When RuMnLaP2 (space group No. 5) is calculated with PBEsol+DMFT, the theoretical band-gap energy is 0.00 eV.
When C2N2S (space group No. 61) is calculated with DFT-LDA, the hole effective mass (harmonic mean over directions) is 2.555 m_0.
When InFe2Zr2 (space group No. 127) is calculated with MACE-MPA-0 (machine-learned potential), the bulk modulus B0 is 91 GPa.
When TiCdCu2Se2Te2 (space group No. 42) is calculated with r2SCAN meta-GGA, the formation energy is -0.54 eV per atom.